Calculated properties

According to r²SCAN+rVV10, Sn(NMe2)4 adsorbed on TiN(111), with a full layer of O in the places of the next N, and H on one O in three (coverage 1.08 per nm², reacted: split into SnC6H20N3 (with H2 from the surface, unbound) and C2H7N (with H from the surface, unbound), 1 Sn-N bond opened) (remark: not checked against measurements; an idealized termination; other products may be lower) has an energy change on reactive adsorption of the gas-phase molecule (negative if exothermic) of -4.79 eV.
According to r²SCAN with spin–orbit coupling + Boltzmann transport with a constant mean free path, KAu4In2 [I4/mcm] (r2SCAN structure) (remark: the same calculation in r2SCAN missed its lab check; so anisotropic that a polycrystal's value can lie far from the mean) has a low-field ordinary Hall constant at 295 K for a field applied along the a direction (positive if hole-like) of -2.06 ×10⁻¹⁰ m³/C, a weak-field ordinary Hall constant at 295 K for a c-axis field (positive if hole-like) of 3.25 ×10⁻¹⁰ m³/C and a 295 K ordinary Hall coeff. (low field, avg. over directions, − for electrons, + for holes) of -0.290 ×10⁻¹⁰ m³/C.
At the ωB97X-D3(BJ) level, gaseous RuOF⁻ (quintet, anion of: fluorooxoruthenium) (remark: a ground state's spin is unsure) shows a Ru Hirshfeld charge of 0.13 e, an O Hirshfeld charge of -0.61 e, a F Hirshfeld charge of -0.51 e, a Hirshfeld spin population on the Ru atom of 3.31, a Hirshfeld spin population on the O atom of 0.59 and a Hirshfeld spin population on the F atom of 0.10.
At the GGA-PBEsol level, SiC [F-43m] shows a unit-cell parameter a of 4.359 Å. Measurements on it find a = 4.358 Å (β).
At the ωB97X-D3(BJ) level, the gas-phase reaction MoO2Br2 + SiH3OH → MoO(OSiH3)(OH)Br2 (second reactant: a molecular model of a lone silanol, in its smallest model; surface modeled: silica) shows a ΔrS(298 K, 1 bar) of -161.3 J/(mol K) and a reaction zero-point energy change ΔE_ZPE of 5.2 kJ mol⁻¹.
According to r²SCAN + T-matrix and Boltzmann transport, the point defect Mg_In in ZnInGaO₄ [R3m, #160] (ordered approximant, 1e20 defects/cc, each with charge -1, excl. free-carrier scattering, directional avg.) (remark: this method missed its lab check on dopants that give free carriers; the defect's scattering is probably a little low; the real, disordered material conducts heat much less well) has a LTC at 300 K with a 20 nm boundary MFP of 5.33 W/mK, a LTC at 300 K with a 100 nm boundary MFP of 9.44 W/mK and a LTC at 300 K with a 1000 nm boundary MFP of 16.0 W/mK.
At the scalar-relativistic Hartree-Fock level, an isolated neutral Be–As atom pair (zero of energy at infinitely separated atoms, lowest electronic state obtained) (remark: not checked against measurements) shows a pair potential V(r) at r = 0.35 Å of 776.4 eV, a pair potential V(r) at r = 0.4 Å of 570.1 eV, a pair potential V(r) at r = 0.45 Å of 422.6 eV, a pair potential V(r) at r = 0.5 Å of 313.5 eV, a pair potential V(r) at r = 0.6 Å of 177.0 eV and a pair potential V(r) at r = 0.7 Å of 105.9 eV.
At the harmonic transition-state theory on optB88-vdW//rev-vdW-DF2 level, the reaction cyclo[C(CCH)CCHCHCHCH]* → cyclo[CCCHCHCHCH]* + CHC* on Ru(10-15) (remark: the same calculation in rev-vdW-DF2 missed its lab check on barriers) shows a log₁₀ of the forward rate constant kf (s⁻¹) at 200 °C of -0.5, a log₁₀ of the forward rate constant kf (s⁻¹) at 300 °C of 1.9, a log₁₀ of the forward rate constant kf (s⁻¹) at 400 °C of 3.6 and a log10 of the reverse reaction rate per site in s⁻¹ at unit coverages and 300 °C of 0.5.
According to optB88-vdW//rev-vdW-DF2, the reaction tmeda* → CH3N(CH3)CH2CHN(CH3)CH3* + H* on Al/Ni-terminated NiAl(110) (tmeda: tetramethylethylenediamine) (remark: not checked against measurements) has a reaction energy relative to isolated adsorbed species, without coadsorbate interactions of 0.34 eV.
According to HSE06 on r²SCAN geometries, an H atom (neighbours Ga at 1.78 Å (which has 3 O), Zn at 1.88 Å (3 O), Zn at 1.95 Å (3 O); nearest O at 2.68 and 2.73 Å) at an O vacancy holding one H (charge -1; as H on metal; the missing O was bonded to 1 Ga and 3 Zn; nearest metals Ga at 1.8 Å, Zn at 1.9 Å, Zn at 2.2 Å, Zn at 2.6 Å and Zn at 3.3 Å) in amorphous In-Ga-Zn-O (In:Ga:Zn = 1:3:6) (remark: such values missed their lab check, which had only other elements; a learned potential made the glass; metals trap two of the electrons, and in HSE06 such forms are almost never as stable as charge +1; the sign means little, as η is near 1) has a ²H NMR quadrupolar coupling parameter C_Q of -0.030 MHz and an asymmetry parameter η of the electric field gradient tensor of 0.90.
According to transition-state theory on optB88-vdW//r²SCAN+rVV10, the reaction O-H* + MoO2Cl2 → O-MoO2Cl* + HCl at a full inhibitor layer of trimethoxy(propyl)silane (bound by Si(nPr)(OMe)3 + H* → SiC5H13O2* + CH4O; 2.3 per nm²), less one molecule per cell, on hydroxylated m-ZrO₂(1̄11) with 4.5 bridging OH/nm² (1.33 nm² periodic slab, gas held at 10 Pa) (remark: not checked against measurements; an unconfirmed saddle; with estimated vibrations) has an activation energy of the reaction from the adsorbed state, from the local Arrhenius slope at 400 °C of 0.50 eV, a common logarithm of the forward reaction rate coefficient (per second, from the adsorbed state) at 400 °C of 9.5, a log10(k_−1/s⁻¹) for the reverse step at 400 °C of 8.4 and a log10 of the fraction of impinging molecules that react at 400 °C of 0.0.
According to RPBE//rev-vdW-DF2, the reaction Ti(N(CH3)2)3(Cp)* → Ti(N(CH3)2)2(Cp)* + N(CH3)2* on Si-terminated C49-TiSi2(021) (axes a < c < b) (remark: the reactant is unbound in this method, so this means little) has an activation energy from the adsorbed reactant of 1.34 eV.
At the r²SCAN+rVV10 level, Pca2₁ Hf₀.₅Zr₀.₅O₂ with 6.25% Gd on cation sites, compensated by vacancies on 1.56% of O sites (biaxially strained (-2%) (001) film, single Hf₁₅Zr₁₅Gd₂O₆₃ SQS, coherent polarization reversal through the tetragonal structure) (remark: not checked against measurements) shows a switching barrier Eb of 47.7 meV per formula unit, a ΔE(reversed − initial), same dopant site occupancy of 24.6 meV per formula unit and a Ps along c (ΔP/2) of 54.0 μC/cm².
According to rev-vdW-DF2, the reaction Ir(chd)* → Ir(cyclo[CH2CHCHCHCHCH])* + H* on Ir(211) (chd: 1,3-cyclohexadiene) (remark: this method missed its lab check; the barrier may be far too high, as the path may not begin at the reactant's lowest pose) has an activation energy from the adsorbed reactant of 0.72 eV.
According to r²SCAN, nitrogen incorporated in place of oxygen in an amorphous In-Zn-O network (In-to-Zn ratio of 2 to 1) (charge -1, as a nitride ion, with N bonded to In at 2.08 Å, In at 2.12 Å, In at 2.13 Å, In at 2.39 Å) (remark: a learned potential made the glass) has a highest harmonic vibrational frequency of the defect atoms (host fixed) of 674 cm⁻¹ and a q_Bader of that N of -1.50 e.
According to B3LYP-D4/C-PCM with 12 explicit outer waters, aqueous [Mo(OH)2(H2O)4]⁺ (octahedral, quartet) has a ⟨r(Mo–OOH)⟩ of 2.077 Å, a mean Mo–O(H2O) bond length of 2.179 Å, an average number of hydrogen bonds donated to outer-sphere water molecules of 9.3 and a mean number of HOH···solute hydrogen bonds from the outer waters of 5.7.
According to LDA on r²SCAN+rVV10 geometries, a free-standing (1̄01) slab of monoclinic (P21/c) HfO₂ with 8 cation layers (lattice relaxed parallel to the surface, original as-cut areas, both faces bare) (remark: not checked against measurements) has an E_surf (mean of both faces) of 1.60 J m-2, an E_rel (reference: bulk monoclinic P21/c) of 433.7 meV per cation and an absolute value of the vacuum-level discontinuity across the film of 0.00 eV.
At the r²SCAN + T-matrix and Boltzmann transport level, the point defect Al_Ga in GaN (direction-averaged, at a neutral defect density of 1e20 cm^-3) (remark: this method missed its lab check) shows a lattice thermal conductivity at 300 K with defect scattering from the mass difference only of 176 W/mK and a lattice thermal conductivity at 300 K with defect scattering from force-constant changes only of 229 W/mK.
At the collision-limit rate theory on r²SCAN-D4//ωB97X-D3(BJ) level, the gas-phase ligand exchange NbBr5 + AlCl3 → NbBr4Cl + AlBrCl2 (remark: not checked against measurements; no saddle was found, and the real rate may be far lower) shows an upper bound on log10 k_HPL at 100 °C (k in cm³/molecule/s) of -9.7, an upper bound on log10 k_HPL at 200 °C (k in cm³/molecule/s) of -9.7, an upper bound on log10 k_HPL at 300 °C (k in cm³/molecule/s) of -9.6 and an upper bound on log10 k_HPL at 400 °C (k in cm³/molecule/s) of -9.6.
At the rev-vdW-DF2//r²SCAN+rVV10 level, the reaction O-H* + Ru(dmpd)2 → O-Ru(dmpd)* + Hdmpd (Ru(dmpd)2 = bis(2,4-dimethylpentadienyl)ruthenium) at a full inhibitor layer of bis(dimethylamino)dimethylsilane (bound by SiMe2(NMe2)2 + H* → SiC4H12N* + C2H7N; 0.7 per nm²) on methylated amorphous SiO₂ as a model for SiOCH, with 2.8 Si–CH₃ nm⁻² and 1.4 OH nm⁻² (cell footprint 1.45 nm²) (remark: not checked against measurements; one patch of a glass that a learned potential made; the slab may have a lower form) shows an adsorbed-product state energy with respect to the isolated reactants of 1.84 eV and a ΔE, separated reactants → separated products of 1.52 eV.
At the B3LYP-D4/C-PCM level, the first transition state in the aqueous cleavage of the Si-N bond of Si(SiH3)(NH2)2-NHSiH3 (a cluster model of silicon-rich nitride) by water (helped by H3PO4) (3 further explicit waters, etchant at 1 mol/L, associative path; at this point: Si-O forms) shows a Si–N(leaving group) distance of 1.746 Å, an imaginary frequency magnitude of 70 cm⁻¹, a silicon–oxygen separation along the forming bond of 2.535 Å and a ∠(forming bond, bond to LG) of 82 degrees.
At the HISS level, interstitial H₂ in a-InGaZnO with In:Ga:Zn = 1:1:4 (εF at the CBM, chemical potential taken from H₂ gas) (remark: a learned potential made the glass; not checked against measurements) shows a σ(E_form) over void-adjacent sites (intact H₂, q = 0) of 0.11 eV.
At the harmonic transition-state theory on RPBE//rev-vdW-DF2 level, breakdown of CH₂NH already adsorbed on tungsten (110) into CH₂* and NH* shows a log₁₀ of the forward rate constant kf (s⁻¹) at 200 °C of 6.5, a log₁₀ of the forward rate constant kf (s⁻¹) at 300 °C of 7.7, a log₁₀ of the forward rate constant kf (s⁻¹) at 400 °C of 8.6, a log10 of the reverse reaction rate per site in s⁻¹ at unit coverages and 300 °C of -3.1 and a log10 of the reactive sticking probability at 300 °C of 0.0.
According to r²SCAN, SnO2 (P42/mnm) with Hf on 4.17% of the Sn sites (1.1×10²¹ cm⁻³) (periodic array of neutral dopants, at the undoped r2SCAN lattice) (remark: not checked against measurements) has a mean stress-free linear lattice strain of 0.040 %, a (c − c₀)/c₀ expected on cell optimisation of 0.012 %, a relative change in lattice parameter perpendicular to c at zero stress of 0.054 %, a ratio of linear lattice strain to dopant concentration, ε/N of 0.35 Å^3 and a calculated shift in band-gap energy when only the dopants' lattice strain is included of -0.013 eV.
According to transition-state theory on optB88-vdW//r²SCAN+rVV10, the reaction O-H* + SiMe3(NMe2) → O-SiMe3* + HNMe2 (SiMe3(NMe2) = (dimethylamino)trimethylsilane) on hydroxylated rutile SnO2(110), with 4.7 terminal OH and 4.7 bridging OH per nm² (1.29 nm² periodic slab, gas held at 10 Pa) (remark: r2SCAN+rVV10 missed its lab check on sticking probabilities; a lower path may exist; a lower, reacted state exists; sensitive to the slab's thickness) has an activation energy of the reaction from the adsorbed state, from the local Arrhenius slope at 250 °C of 0.80 eV, a common logarithm of the forward reaction rate coefficient (per second, from the adsorbed state) at 250 °C of 3.6, a log10(k_−1/s⁻¹) for the reverse step at 250 °C of 2.5 and a log10 of the fraction of impinging molecules that react at 250 °C of -6.2.
At the r²SCAN level, an O atom (bonded to 3 In and 1 Zn; 3.49 Å from the defect) at an O vacancy holding two H (charge 0; as two H on metals; the missing O was bonded to 1 In, 1 Ga and 1 Zn; nearest metals Zn at 1.9 Å, Ga at 1.9 Å, In at 2.3 Å, Zn at 3.4 Å and Zn at 3.5 Å) in amorphous In-Ga-Zn-O (In:Ga:Zn = 5:1:6) (remark: not checked against measurements; a learned potential made the glass; with the core hole its sign may differ) shows an O 1s binding energy shift without final-state effects, relative to the O average in the defect-free film of -0.13 eV and an initial-state O 1s core-level shift (CLS) from the same atom's binding energy in the pristine structure of -0.01 eV.
According to HSE06, a nearest-neighbor Hᵢ–Hᵢ pair in zircon-type HfSiO₄ (charge -1, spin 1/2, about C2 symmetry, nucleus: Si with 4 O at 1.63 to 1.64 Å, 2.22 Å from the atom with the most spin, mean of 2 alike) (remark: this charge is never the stable one) has a spin-up minus spin-down electron count in the atom's Voronoi cell of 0.005 electrons, an atomic s spin population ρs (PAW sphere) of -0.001 electrons, a local p-channel spin population (PAW-sphere projection) of -0.001 electrons and an integrated d spin density inside the atomic PAW sphere of 0.002 electrons.
According to r²SCAN+rVV10, the etch step *TiCl2 + *O + HF(g) + H2O(g) → *TiCl2-F + *O-H + H2O(g) (HF splitting its H-F bond over TiCl2 and O, with H2O as the proton's relay) on chlorinated rutile TiO₂(110) (2.6 terminal Cl/nm², 2.6 bridging Cl/nm²) (site with four Ti–O bonds (1.83, 1.84, 1.96, 2.01 Å) and two Ti–Cl bonds (2.47, 2.50 Å) on one Ti in the starting structure, 1.15 nm² per cell) (remark: not checked against measurements; includes the strain of a crowded layer; sensitive to the slab's thickness) has a joint adsorption energy of both molecules prior to reaction, with negative values for bound states of -2.33 eV.
At the ωB97X-D3(BJ) level, the gas-phase insertion pathway from IrCl₃ + SiH₂ to Ir(SiH₂Cl)Cl₂ shows a ΔrS(298 K, 1 bar) of -148.9 J/(mol K) and a reaction zero-point energy change ΔE_ZPE of 18.1 kJ mol⁻¹.
At the harmonic transition-state theory on optB88-vdW//rev-vdW-DF2 level, the reaction Al(CH3)F* → Al(CH3)* + F* on Al/Rh-terminated RhAl(110) (remark: the same calculation in rev-vdW-DF2 missed its lab check on barriers) shows a log₁₀ of the forward rate constant kf (s⁻¹) at 200 °C of 5.4, a log₁₀ of the forward rate constant kf (s⁻¹) at 300 °C of 6.8, a log₁₀ of the forward rate constant kf (s⁻¹) at 400 °C of 7.7 and a log10 of the reverse reaction rate per site in s⁻¹ at unit coverages and 300 °C of 11.7.
According to ωB97X-D3(BJ), gaseous Fe(CO)3(SMe2)⁻ (doublet, anion of: tricarbonyl(dimethyl sulfide)iron) has a Fe Hirshfeld charge of -0.20 e, a minimum Hirshfeld charge on a single CO ligand of -0.30 e, a maximum Hirshfeld partial charge among the CO ligands of -0.26 e, a Hirshfeld charge on the dimethyl sulfide ligand of 0.05 e, a Hirshfeld spin population on the Fe atom of 0.98 and a minimum stockholder (Hirshfeld) spin population summed over C and O of one carbonyl ligand of -0.04.
According to rev-vdW-DF2 on r²SCAN+rVV10 geometries, one Pd atom on ideal, vacancy-free freestanding monolayer graphene (remark: not checked against measurements) has a cross-layer diffusion barrier starting at the landing site of 9.86 eV.